First-principles data

Task: estimate the r2SCAN+D3(BJ) result for a P_C center in rock-salt thorium monocarbide [Fm-3m] (1 of 16 replaced).
Answer: substitution energy -2.06 eV

Task: estimate the MACE-MPA-0 (machine-learned potential) result for a Zn_Al center in L21 AlNi2V (1 of 8 replaced).
Answer: substitution energy 0.83 eV